Calculated properties

compound, space group, case, method, remark, result
Cu, No. 225, "In-Pt complex formed by replacing two Cu atoms with one In and one Pt, supercell of 108 sites, pair distance 2.66 Å, ideal sites 2.53 Å apart, 4 shared host neighbours", PBEsol on rescaled r2SCAN geometries, the same calculation in r2SCAN missed its lab check on indium's pairs in Cu and Ag, binding energy of the complex (positive if association is favoured) 0.028 eV
single Rh atom on freestanding graphene containing a V6 pore (one missing hexagon), -, -, rev-vdW-DF2 on r2SCAN+rVV10 geometries, the same calculation in r2SCAN+rVV10 missed its lab check, "E_sheet + E_free atom − E_sheet+atom at the most stable site 7.91 eV; most favorable site energy, adatom on the perfect sheet as reference -6.14 eV"
Al, No. 225, "H_i-S_Al defect pair (S off-center), 108-site cell, pair separation 2.52 Å, no common host neighbours, H with 3 and S with 3 Al neighbours", RPBE on rescaled r2SCAN geometries, "not checked against measurements; takes r2SCAN's k-mesh correction, which is too large for this functional; may include binding to the vacancy beside S", binding energy of the complex (positive if association is favoured) 0.319 eV
Ir, No. 225, "Al_Ir–Al_Ir defect pair, periodic simulation cell of 108 sites", PBEsol on rescaled r2SCAN geometries, the same calculation in r2SCAN missed its lab check on indium's pairs in Cu and Ag, "binding energy (most stable structure identified, positive for attraction and negative for repulsion) -0.047 eV"
one V atom on defect-free freestanding single-layer 1H-WSe2, -, -, HSE06+rVV10 on r2SCAN+rVV10 geometries, the same calculation in r2SCAN+rVV10 missed its lab check; a lower state that displaces an atom of the sheet isn't counted, E_sheet + E_free atom − E_sheet+atom at the most stable site 1.25 eV
"single Ag adatom on suspended graphene with a tetravacancy made by removing one C atom and its three neighbours, each of its 6 edge atoms terminated by one H", -, -, HSE06+rVV10 on r2SCAN+rVV10 geometries, the same calculation in r2SCAN+rVV10 missed its lab check, "E_sheet + E_free atom − E_sheet+atom at the most stable site 0.69 eV; energy of the transition state for crossing the sheet, with the free atom as zero 0.42 eV; most favorable site energy, adatom on the perfect sheet as reference -0.52 eV; energy change from an adatom on the pristine sheet to the transition state for crossing the sheet 0.60 eV"